Simulation summary

[WC] Cs2SrZn2S4 (C2/m, No. 12): electron effective mass = 0.27 m_e
[AM05] SnHfSi2O7 (C2): electron effective mass = 1.15 m_e
[HLE17] kesterite-type copper zinc germanium selenide: electron effective mass = 0.11 m_e
[r2SCAN+rVV10] Zn2SbBr (I-42d, No. 122): electron effective mass = 0.13 m_e
[DFT (r2SCAN)] Li2Zn2AsP (Cm) (remark: doubtful): electron effective mass = 0.21 m_e
[SCAN+rVV10] TiRhAs (F-43m): electron effective mass = 0.60 m_e
[HISS] MgBeGe2As4 (I-4): electron effective mass = 0.22 m_e
[optB86b-vdW] Al5Sb3As2 (Cm) (remark: doubtful): electron effective mass = 0.39 m_e